First-principles data

At the optB88-vdW level, Hg7BiO8 [P1] (middle pair) (remark: doubtful: it includes the strain energy of another functional's geometry) shows a pair interaction energy (negative = attractive) of 0.466 eV.
At the r²SCAN level, In6Al5GeP10Sb2 [P3m1] (middle pair) (remark: doubtful: the reference from which the result counts may be unsound) shows a pair interaction energy (negative = attractive) of 0.132 eV.
At the r²SCAN+SOC level, In2Ga13Al9N15P9 [P31m] (far pair) (remark: doubtful: it includes the strain energy of another functional's geometry) shows a pair interaction energy (negative = attractive) of -1.271 eV.
At the HSE06 level, Nb9Pd25Au2 [Cm] (close pair) (remark: doubtful: it includes the strain energy of another functional's geometry) shows a pair interaction energy (negative = attractive) of 0.096 eV.
At the HSE06 level, triclinic ZrV9Mo2Si4 [P1, No. 1] (distant pair) (remark: doubtful: it includes the strain energy of another functional's geometry) shows a pair interaction energy (negative = attractive) of -0.518 eV.
At the SevenNet-l3i5 (machine-learned potential) level, Y7TaIr6Au2 [Imm2] (far pair) shows a pair interaction energy (negative = attractive) of -0.018 eV.
According to PBEsol, Hf7Nb12Mo2W7C21 [P1] (close pair) (remark: doubtful: the cells may differ in a second way, such as a distortion that only some of them made, so their differences needn't come from the stated change) has a pair interaction energy (negative = attractive) of 0.002 eV.
At the HSE06 level, monoclinic Pd8Te7Cl [Cm, No. 8] (short dopant–dopant distance) (remark: doubtful: it includes the strain energy of another functional's geometry) shows a pair interaction energy (negative = attractive) of -0.175 eV.
At the HSE12 level, Hf2Nb16C15 [P1] (close pair) (remark: doubtful: it includes the strain energy of another functional's geometry) shows a pair interaction energy (negative = attractive) of 0.144 eV.
At the HSE06 level, Nb5CuO6 [Cm] (close pair) (remark: doubtful: it includes the strain energy of another functional's geometry) shows a pair interaction energy (negative = attractive) of -0.258 eV.
At the r²SCAN level, trigonal Zr7TaAu2C4As2 [P3m1, No. 156] (middle dopant–dopant configuration) (remark: doubtful: the cell, or its vacuum, may be too small for this result) shows a pair interaction energy (negative = attractive) of 0.040 eV.
According to r²SCAN, monoclinic V4O9Br [Cm, No. 8] (middle dopant–dopant configuration) (remark: doubtful: it includes the strain energy of another functional's geometry) has a pair interaction energy (negative = attractive) of 0.229 eV.
At the HSE06 level, monoclinic Ba3Ti3PO8 [Cm, No. 8] (short dopant–dopant distance) (remark: doubtful: it includes the strain energy of another functional's geometry) shows a pair interaction energy (negative = attractive) of -5.010 eV.
At the SevenNet-0 (machine-learned potential) level, triclinic Sc14Hf14Ir19Pd2 [P-1, No. 2] (middle dopant–dopant configuration) (remark: doubtful: the cells may differ in a second way, such as a distortion that only some of them made, so their differences needn't come from the stated change) shows a pair interaction energy (negative = attractive) of 0.021 eV.
According to PET-OMat-S (machine-learned potential), orthorhombic Zr2MgTi5Ru4 [Imma, No. 74] (distant pair) has a pair interaction energy (negative = attractive) of 0.102 eV.
At the r²SCAN level, triclinic Sc7SnO12 [P1, No. 1] (short dopant–dopant distance) (remark: doubtful: the reference from which the result counts may be unsound) shows a pair interaction energy (negative = attractive) of -1.086 eV.
According to OFR2, Bi3Sb9Se10Cl2Te6 [P1] (middle pair) (remark: doubtful: it includes the strain energy of another functional's geometry) has a pair interaction energy (negative = attractive) of -0.019 eV.
At the r²SCAN level, triclinic Ca3Zr3Te3S2O16 [P1, No. 1] (middle dopant–dopant configuration) shows a pair interaction energy (negative = attractive) of -0.110 eV.
At the LDA level, triclinic Se18S8I [P1, No. 1] (distant pair) (remark: doubtful: it includes the strain energy of another functional's geometry) shows a pair interaction energy (negative = attractive) of -0.381 eV.
According to rVV10, monoclinic Pb8Sn4S9BrSe2 [Cm, No. 8] (distant pair) (remark: doubtful: a label or description may not fit the structure that was computed) has a pair interaction energy (negative = attractive) of 0.429 eV.
According to HISS, monoclinic Ti7WSn2C4P2 [Cm, No. 8] (short dopant–dopant distance) (remark: doubtful: it includes the strain energy of another functional's geometry) has a pair interaction energy (negative = attractive) of -0.070 eV.
According to r²SCAN-L, monoclinic Cu5Si10Ge2P13 [Cm, No. 8] (distant pair) (remark: doubtful: it includes the strain energy of another functional's geometry) has a pair interaction energy (negative = attractive) of -0.320 eV.
According to r²SCAN+rVV10+SOC, monoclinic CdIn5Al2Sb8 [C2, No. 5] (short dopant–dopant distance) (remark: doubtful: it includes the strain energy of another functional's geometry) has a pair interaction energy (negative = attractive) of 0.178 eV.
At the rSCAN level, monoclinic Hf9Se2S16 [C2/m, No. 12] (short dopant–dopant distance) (remark: doubtful: it includes the strain energy of another functional's geometry) shows a pair interaction energy (negative = attractive) of 0.011 eV.